Simulation summary

Q: What does TASK on r2SCAN geometries give for GaAs (space group F-43m) doped with Hf to 1.4×10²¹ cm⁻³ (6.25% substitution of Ga) (periodic neutral impurities, r2SCAN lattice of the undoped host, spin-orbit coupling neglected) (remark: not checked against measurements)?
A: The mean energy of the 2nd-lowest spin-majority Hf d-like level in the CB above the VB edge is 4.64 eV, the bottom of the second-lowest majority-spin hafnium d level in the conduction band above the valence band edge is 4.00 eV, the top of the second-lowest majority-spin Hf d level in the conduction band above the valence band edge is 5.14 eV, the filling of the second-lowest majority-channel Hf d resonance in the conduction band is 0.0 % and the Hf character of the second-lowest majority-spin Hf d resonance in the conduction band is 30 %.